Calculated properties

Q: What does r²SCAN+rVV10 give for Bi (0001) [R$\bar{3}$m] on Hf (0001) [P6$_3$/mmc], lattice match 3?
A: The work of separation per unit area is 1.57 J m⁻², the shortest nearest-neighbor distance across the interface is 2.87 Å and the ΔΦ (Bi relative to Hf) is -0.798 eV.

Task: estimate the a dielectric-dependent hybrid + SOC result for the BaTiO$_3$/Na$_{0.5}$K$_{0.5}$NbO$_3$ heterojunction, strained to KSbO$_3$ (001).
Answer: valence-band offset (BaTiO3 minus Na0.5K0.5NbO3) 0.212 eV, calculated energy gap of BaTiO$_3$ 3.20 eV and calculated energy gap of Na0.5K0.5NbO3 3.01 eV

Q: What does r²SCAN+rVV10 with HSE06 band edges give for a GaSe/Sb$_2$Te$_3$ van der Waals heterostructure (remark: this method failed a lab check: barrier for holes)?
A: The valence-band offset (Sb$_2$Te$_3$ minus GaSe) is 1.18 eV.

Task: estimate the HSE06 + SOC result for the MgSe/MgS$_{0.25}$Se$_{0.4375}$Te$_{0.3125}$ heterojunction, strained to MgSe (001).
Answer: conduction-band offset (MgS$_{0.25}$Se$_{0.4375}$Te$_{0.3125}$ minus MgSe) 0.0849 eV, valence-band offset (MgSe minus MgS$_{0.25}$Se$_{0.4375}$Te$_{0.3125}$) -0.953 eV, calculated energy gap of MgSe 3.52 eV and calculated energy gap of MgS$_{0.25}$Se$_{0.4375}$Te$_{0.3125}$ 2.66 eV

Q: What does r²SCAN+rVV10 give for Ni$_3$S$_2$ (10$\bar{1}$1) [R32] on ErSb (100) [Fm$\bar{3}$m], lattice match 2?
A: The work of separation per unit area is 1.05 J m⁻², the shortest nearest-neighbor distance across the interface is 2.55 Å and the ΔΦ (Ni$_3$S$_2$ relative to ErSb) is 0.565 eV.

Q: What does r²SCAN+rVV10 with HSE06 band edges give for a BaZrN$_2$ (001) [P4/nmm]/MoTe$_2$ (0001) [P6$_3$/mmc] stack?
A: The valence-band offset (BaZrN$_2$ minus MoTe$_2$) is 0.526 eV and the conduction-band offset (BaZrN$_2$ minus MoTe$_2$) is 1.30 eV.

Task: estimate the r²SCAN+rVV10 result for BN (110) [F$\bar{4}$3m] on CuGaS$_2$ (110) [I$\bar{4}$2d].
Answer: work of separation per unit area 0.984 J m⁻², shortest nearest-neighbor distance across the interface 1.98 Å and interfacial dipole shift 0.323 eV

Q: What does r²SCAN+rVV10 with HSE06 band edges give for V (110)/YOF (0001)?
A: The Φ$_{Bn}$ is 2.35 eV.

Q: What does dielectric-dependent PBE0 give for Zr$_{0.8}$Al$_{0.2}$O$_{1.9}$ on top of GaN (remark: a learned potential made the glass)?
A: The calculated gate dielectric bandgap is 5.80 eV.

Q: What does r²SCAN+rVV10 give for P21/c MoO2(010) on R-3m B6O(0001) (remark: this method failed a lab check: work of separation)?
A: The work of separation per unit area is 4.19 J m⁻².

Task: estimate the r²SCAN+rVV10 with HSE06 band edges result for a NdNbO$_4$ (22$\bar{1}$) [C2/c]/Cu$_2$CdSiSe$_4$ (010) [Pmn2$_1$] stack (remark: 4f levels left out).
Answer: valence-band offset (NdNbO$_4$ minus Cu$_2$CdSiSe$_4$) -2.27 eV and conduction-band offset (NdNbO$_4$ minus Cu$_2$CdSiSe$_4$) 1.34 eV

Task: estimate the HSE06 with r²SCAN's spin-orbit shift result for a CaFI/HfNI van der Waals heterostructure.
Answer: calculated energy gap of HfNI 1.37 eV and calculated energy gap of CaFI 5.25 eV

Q: What does r²SCAN+rVV10 give for Pt(001) on BaO-ended BaZrO3(001) (cubic perovskite structure) (remark: this method failed a lab check: a work of adhesion's change between two substrates)?
A: The interface separation energy is 1.35 J m⁻², the metal–substrate work of adhesion W$_a$ (not exceeding 2σ_metal) is 1.35 J m⁻² and the Young's contact angle is 117 deg.

Q: What does r²SCAN+rVV10 with HSE06 band edges give for a RuP$_2$ (010) [Pnnm]/CuInS$_2$ (103) [I$\bar{4}$2d] stack?
A: The valence-band offset (RuP$_2$ minus CuInS$_2$) is -0.414 eV and the conduction-band offset (RuP$_2$ minus CuInS$_2$) is -0.557 eV.

Task: estimate the r²SCAN+rVV10 result for bilayer CdC4N2H4Cl2.
Answer: separation energy per unit area 0.321 J m⁻², k$_s$ 16.7 GPa/nm and z$_{min}$(upper-layer nuclei) − z$_{max}$(lower-layer nuclei) 1.96 Å

Task: estimate the r2SCAN meta-GGA result for LaV on amorphous ZrO2 (remark: a learned potential made the glass; this method failed a lab check: effective work function on HfO₂).
Answer: gate electrode EWF 3.56 eV